First-principles data

compound	space group	system	theory	remark	result
gas-phase reaction SiBr2(CH3)2 → SiBr(CH2)(CH3) + HBr	-	-	r2SCAN-D4//PBE0-D3(BJ)	not checked against measurements	reaction enthalpy at 298 K 323.4 kJ/mol
the reaction cyclo[CCCH2CHCHCHCHCH]* → cyclo[CCCH2CCHCHCHCH]* + H* on Al/Ir-terminated IrAl(110)	-	-	rev-vdW-DF2	-	C-H distance in the transition state (breaking bond) 1.70 Å; magnitude of the transition state's imaginary frequency (rigid slab) 849 cm-1; net Bader charge on the adsorbate in the transition state -1.31 e; zero-point correction to the forward barrier -0.17 eV
Al–Gd co-doped polar o-phase ZrO₂ (Pca2_1) with Al on 6.25% and Gd on 6.25% of cation sites, compensated by vacancies on 3.12% of O sites	-	no applied stress, random alloy modelled by one Zr₂₈Al₂Gd₂O₆₂ SQS, single-domain, axis convention: 1 the longest axis, 3 parallel to P on the fluorite-referenced branch	r2SCAN	not checked against measurements; a more distorted form of the stress-free polar phase is lower	elastic constant C44 70 GPa; elastic constant C55 46 GPa; elastic constant C66 91 GPa
InGaZnO4	P2/m	Tc on Ga's site, Ga and Zn ordered in rows, charge +2, spin 1, about Cs symmetry, nucleus: Tc with 5 O at 1.78 to 2.10 Å, part of the defect and with the most spin	r2SCAN on HSE06 geometries	transition-metal guests' couplings missed their lab check; the orbital term is left out, and may be large	isotropic ⁹⁹Tc hyperfine coupling a -312 MHz; axial ⁹⁹Tc hyperfine coupling b (A∥ = a + 2b) 59.3 MHz
In-Ga-Zn oxide (amorphous, 1:1:4 metal atomic ratio)	-	In atom (bonded to 5 O; 3.67 Å from the defect) at interstitial H (charge -1; as H on metal; nearest metals Zn at 1.7 Å, In at 1.8 Å, Zn at 2.6 Å, Ga at 3.2 Å and Zn at 3.2 Å)	r2SCAN	not checked against measurements; a learned potential made the glass; usually not the lowest form at this charge; without the cell's charged background, about 0.2 eV higher per unit of positive charge; with the core hole its sign may differ	initial-state In 1s binding-energy shift (relative to its element's mean in the defect-free film) 0.29 eV; initial-state In 1s binding-energy shift (relative to the same atom without the defect) -0.06 eV
amorphous In-Ga-Zn oxide (In:Ga:Zn = 2:1:1)	-	O atom (bonded to 4 In; 3.26 Å from the defect) at an O vacancy holding two H (charge +2; as one H on metal and a hydroxyl; the missing O was bonded to 1 In, 1 Ga and 1 Zn; nearest metals Ga at 1.8 Å, Zn at 2.1 Å, In at 2.1 Å, Ga at 3.0 Å and Zn at 3.6 Å)	HSE06 on r2SCAN geometries	such values missed their lab check; a learned potential made the glass; includes a lasting rearrangement of the glass	quadrupole coupling C_Q of ¹⁷O -1.40 MHz
rutile TiO₂ with 1 Ti replaced by Be and 2 interstitial hydrogen in a supercell of 8 formula units	-	relaxed to zero stress, lowest-energy configuration sampled, SG P1	DD-PBE0 on r2SCAN+rVV10 geometries	not checked against measurements; the rutile cell is partly reconstructed	calculated band gap 3.78 eV
fluorinated α-Al2O3(1-102), with 8.2 terminal F and 8.2 bridging F per nm²	-	surface F atom (bonded to Al; level with the surface's top heavy atom; one of 10 alike)	PBEsol ΔSCF on r2SCAN+rVV10 geometries	its lab check passed, but had no case like this; the surface is metastable, as it has a lower form	core-level F 1s binding energy (from the vacuum level, calibrated to one measured line) 692.70 eV